Calculated properties

Crystal; Space group; Method; R(450 nm) [%]; R(550 nm) [%]; R(633 nm) [%]; R(650 nm) [%]
Al12BaPd6; R-3m, No. 166; r2SCAN; 60; 59; 58; 59
BaLa2Mg3; P4/mmm; r2SCAN; 51; 57; 56; 57